First-principles data

Ru [P6₃/mmc], H–H interstitial–interstitial complex, 96-site supercell, pair separation 3.47 Å, 1 common host neighbor, each H coordinated by 6 Ru | PBEsol on rescaled r²SCAN geometries (remark: not checked against measurements) | binding energy Eb (positive values indicate an attractive interaction) -0.016 eV
one Ir atom on free-standing monolayer 1H-WSe2 with two Se vacancies, one in each face and as close as they can be | RPBE on r²SCAN+rVV10 geometries (remark: the same calculation in r2SCAN+rVV10 missed its lab check) | binding energy at the most stable site, relative to the free atom (positive = bound) 4.45 eV | transition-state energy relative to the isolated atom, for passage through the sheet -3.36 eV | energy relative to an adatom on the pristine sheet at its deepest site -2.61 eV | energy change from an adatom on the pristine sheet to the transition state for crossing the sheet -1.52 eV
one Ni adatom on free-standing graphene containing a V3 triple vacancy | r²SCAN+rVV10 (remark: this method missed its lab check) | binding energy at the most stable site, relative to the free atom (positive = bound) 6.89 eV | energy at the most stable site relative to bulk Ni -2.04 eV | energy relative to an adatom on the pristine sheet at its deepest site -5.70 eV
one V atom on a substrate-free 1H-TaS₂ single layer with an isolated S vacancy in the upper atomic plane of S | RPBE on rev-vdW-DF2 geometries (remark: the same calculation in r2SCAN+rVV10 missed its lab check; a lower state that displaces an atom of the sheet isn't counted; a site away from the opening is lower) | binding energy at the most stable site, relative to the free atom (positive = bound) 4.03 eV | energy relative to an adatom on the pristine sheet at its deepest site 0.60 eV
single Zr atom on freestanding h-BN monolayer with a 21.8° tilt grain boundary of pentagon-heptagon (5-7) pairs containing B-B bonds | rev-vdW-DF2 on r²SCAN+rVV10 geometries (remark: the same calculation in r2SCAN+rVV10 missed its lab check) | binding energy at the most stable site, relative to the free atom (positive = bound) 2.27 eV | transition-state energy relative to the isolated atom, for passage through the sheet 0.93 eV | energy relative to an adatom on the pristine sheet at its deepest site -1.18 eV | energy change from an adatom on the pristine sheet to the transition state for crossing the sheet 2.02 eV
lone Y atom on a substrate-free pristine 1H-WS₂ single layer | rev-vdW-DF2 on r²SCAN+rVV10 geometries (remark: the same calculation in r2SCAN+rVV10 missed its lab check) | binding energy at the most stable site, relative to the free atom (positive = bound) 1.93 eV | transition-state energy relative to the isolated atom, for passage through the sheet 3.55 eV
Al [Fm-3m], Cu-N pair (Cu on Al's site and interstitial N), 108-site supercell | RPBE on rescaled r²SCAN geometries (remark: not checked against measurements; takes r2SCAN's k-mesh correction, which is too large for this functional; may not be converged with the k-mesh) | binding energy Eb in the most energetically favorable arrangement identified (positive values indicate attraction) 0.034 eV
lone bismuth adatom on suspended monolayer 1H-MoS₂ with one oxygen dopant replacing an S atom of the upper face | r²SCAN+rVV10 (remark: this method missed its lab check) | binding energy at the most stable site, relative to the free atom (positive = bound) 0.47 eV | transition-state energy relative to the isolated atom, for passage through the sheet 7.04 eV | energy at the most stable site relative to bulk Bi 2.08 eV | transition-state energy of through-layer migration, bulk bismuth as reference 9.59 eV | energy relative to an adatom on the pristine sheet at its deepest site -0.14 eV | energy change from an adatom on the pristine sheet to the transition state for crossing the sheet 7.37 eV
Au single atom + V_S(top) + V_S(bottom), nearest pair, in free-standing 1T-SnS₂ monolayer | r²SCAN+rVV10 (remark: this method missed its lab check) | binding energy at the most stable site, relative to the free atom (positive = bound) 3.00 eV | transition-state energy relative to the isolated atom, for passage through the sheet -2.12 eV | energy at the most stable site relative to bulk Au 0.81 eV | transition-state energy of through-layer migration, bulk gold as reference 1.69 eV | energy relative to an adatom on the pristine sheet at its deepest site -1.11 eV | energy change from an adatom on the pristine sheet to the transition state for crossing the sheet -0.23 eV
single Ga atom on freestanding 1T-PtSe₂ monolayer with one Se vacancy in the top Se layer | HSE06+rVV10 on r²SCAN+rVV10 geometries (remark: the same calculation in r2SCAN+rVV10 missed its lab check; may not be converged) | binding energy at the most stable site, relative to the free atom (positive = bound) 3.92 eV | transition-state energy relative to the isolated atom, for passage through the sheet -1.92 eV | energy relative to an adatom on the pristine sheet at its deepest site -2.20 eV | energy change from an adatom on the pristine sheet to the transition state for crossing the sheet -0.20 eV
Cu [Fm3̄m], W_Cu + H_i defect complex, supercell of 108 sites, pair distance 3.23 Å, 3 shared host neighbours, H with 6 neighbouring Cu | r²SCAN (remark: not checked against measurements) | binding energy Eb (positive values indicate an attractive interaction) -0.148 eV
one Co atom on free-standing monolayer 1T-SnS2 with one S vacancy in the upper face | HSE06+rVV10 on r²SCAN+rVV10 geometries (remark: the same calculation in r2SCAN+rVV10 missed its lab check) | binding energy at the most stable site, relative to the free atom (positive = bound) 3.77 eV | transition-state energy relative to the isolated atom, for passage through the sheet -1.86 eV | energy relative to an adatom on the pristine sheet at its deepest site -0.84 eV | energy change from an adatom on the pristine sheet to the transition state for crossing the sheet 1.06 eV
one Si atom on free-standing graphene with a six-atom hole (one ring) whose 6 rim atoms are replaced by N | RPBE-D3(0) on r²SCAN+rVV10 geometries (remark: barely checked against measurements) | binding energy at the most stable site (relative to the free atom, positive if bound) 4.73 eV
RuAl [Pm3̄m], O–O interstitial–interstitial complex, isostructural with CsCl, 108 atomic sites per supercell | PBEsol on rescaled r²SCAN geometries (remark: not checked against measurements; the interaction reaches far, so further shells and periodic images may matter) | binding energy Eb in the most energetically favorable arrangement identified (positive values indicate attraction) -0.219 eV
isolated Hf atom on unsupported graphene with a carbon divacancy | rev-vdW-DF2 on r²SCAN+rVV10 geometries (remark: the same calculation in r2SCAN+rVV10 missed its lab check) | binding energy at the most stable site, relative to the free atom (positive = bound) 7.92 eV | transition-state energy relative to the isolated atom, for passage through the sheet -5.79 eV | energy relative to an adatom on the pristine sheet at its deepest site -6.30 eV | energy change from an adatom on the pristine sheet to the transition state for crossing the sheet -4.17 eV
Na adatom on a free-standing GaSe monolayer containing a single top-layer Se vacancy | RPBE on r²SCAN+rVV10 geometries (remark: the same calculation in r2SCAN+rVV10 missed its lab check) | binding energy at the most stable site, relative to the free atom (positive = bound) 1.36 eV | transition-state energy relative to the isolated atom, for passage through the sheet 1.66 eV | energy relative to an adatom on the pristine sheet at its deepest site -0.86 eV | energy change from an adatom on the pristine sheet to the transition state for crossing the sheet 2.17 eV